First-principles data

r2SCAN+D3(BJ) run on Hf3TaS2Te5Se in Pm, +3% biaxial strain in the (010) plane, other dimensions held finished: average nearest-neighbour interatomic distance = 2.680 angstrom, shortest Ta nearest-neighbour distance = 2.596 angstrom, maximum distance from Ta to its first-shell neighbors = 2.873 angstrom
DFT (PBEsol) run on Ti4InSnC2 in P-6m2, hexagonal finished: atomic volume = 14.6 Å³/atom
r2SCAN+rVV10 run on TiSeTe in P3m1, trigonal finished: near-Fermi-level density of states (DOS, window half-width ≈ 0.2 eV) = 0.359 states/eV per atom, mean magnitude of the group velocity on the Fermi surface = 3.267 10⁵ m/s
DFT (r2SCAN) run on K2ZrTaN6 in P4/mmm, tetragonal, P4/mmm order with 67% unlike pairs finished: near-Fermi-level density of states (DOS, window half-width ≈ 0.4 eV) = 1.005 states/eV per atom, energy relative to the ordered Fm-3m structure = 11.18 meV per atom
BEEF-vdW run on Cu3Pd3In2SnSb in Pm, monoclinic, +1.5% biaxial strain in the (001) plane finished: near-Fermi-level density of states (DOS, window half-width ≈ 0.2 eV) = 0.293 states/eV per atom
DD-r2SCANH run on CdBe7S5Se3 in P3m1, trigonal finished: calculated smallest valence-to-conduction band gap at the same k-point = 3.428 eV, median of the energy distribution of optical transitions = 8.489 eV
DFT (PBEsol) run on Au6InSn2 in C2/m, monoclinic finished: formation energy = -0.11 eV per atom
DFT (r2SCAN) run on GdAu6Si2 in P4/mmm (remark: doubtful) finished: near-Fermi-level density of states (DOS, window half-width ≈ 0.2 eV) = 0.307 states/eV per atom
r2SCAN+SOC run on IrCu in Pm-3m finished: net spin moment = 0.43 Bohr magnetons per atom
hybrid DFT (HSE06) run on BeCdSiO4 in I-4, tetragonal finished: C13 = 90.85 GPa, C33 = 130.4 GPa, C44 = 69.68 GPa, polycrystalline Poisson's ratio ν (Hill average) = 0.291, aggregate compressional wave velocity V_P = 6.728 km/s, v_t (polycrystal) = 3.652 km/s
hybrid DFT (HSE06) run on Sr2IrPtSi2 in P-4m2, tetragonal, +3.6% shear strain between [100] and [001] finished: calculated band gap = 0.00 eV
DFT (PBEsol) run on TiFe2Zn in P4/mmm, tetragonal (remark: doubtful) finished: near-Fermi-level density of states (DOS, window half-width ≈ 0.2 eV) = 1.041 states/eV per atom, mean magnitude of the group velocity on the Fermi surface = 1.722 10⁵ m/s, spin polarization around the Fermi energy = -62.98 %, Voigt–Reuss–Hill shear modulus = 63.29 GPa, VRH-averaged elastic modulus E = 166.8 GPa, C11 = 175.4 GPa
DFT (r2SCAN) run on CuGaSnSe4 in I-4, tetragonal finished: atomic volume = 25.2 Å³/atom
vdW-DF2 run on In4Al3P6Sb in R3m, rhombohedral (remark: without LO-TO splitting) finished: ω_max(Γ) = 410 cm-1
DFT (r2SCAN) run on Ta5In3 in Cmmm, orthorhombic finished: volumetric mass density = 13.68 g/cc, average nearest-neighbour interatomic distance = 2.910 angstrom, a-axis lattice constant = 8.973 angstrom, cell length b = 8.994 angstrom, unit-cell parameter c = 3.758 angstrom, mean Ta-site bond distance (CN = 12) = 3.006 angstrom
DFT (r2SCAN) run on Mn3ZnGe2 in P6/mmm, hexagonal (remark: doubtful) finished: μ_orb of the most magnetic element = 0.003 Bohr magnetons
v2-sregTM run on Ca3PtCu in P21/m finished: near-Fermi-level density of states (DOS, window half-width ≈ 0.2 eV) = 0.439 states/eV per atom
SCAN run on Ba2IrN6 in Fm-3m, cubic, on the lattice of Ba2IrO6 finished: near-Fermi-level density of states (DOS, window half-width ≈ 0.2 eV) = 1.213 states/eV per atom
DFT (r2SCAN) run on LaAu2BiS4 in P2/m, monoclinic finished: atomic volume = 23.3 Å³/atom
PBEsol+D3(BJ) run on MgCdSn4O6 in Pm, monoclinic (remark: doubtful: the gap is so narrow that the bands may be crossed or inverted) finished: calculated smallest valence-to-conduction band gap at the same k-point = 1.048 eV
rigid-ion Morse (force field) run on Mg2ZnO3 in I4/mmm, -0.5% biaxial strain in the (100) plane finished: ΔE vs. the undeformed cell = 0.537 meV per atom, mean in-plane normal stress in the tension-positive convention = -1.823 GPa
hybrid DFT (HSE06) run on Cd2SnS3 in C2/c (remark: doubtful: it includes the strain energy of another functional's geometry) finished: formation energy = -0.55 eV per atom
PBEsol+DMFT run on FePdNi in Ama2, orthorhombic finished: largest screened d-shell local moment in the paramagnetic phase = 2.666 Bohr magnetons, largest instantaneous d-shell magnetic moment = 2.843 Bohr magnetons
SevenNet-l3i5 (machine-learned potential) run on CeV2 in P6/mmm, on the lattice of LuV2 finished: Voigt–Reuss–Hill shear modulus = 18.70 GPa, VRH-averaged elastic modulus E = 50.04 GPa, C11 = 89.77 GPa, C12 = 68.76 GPa, C13 = 13.15 GPa, C33 = 101.0 GPa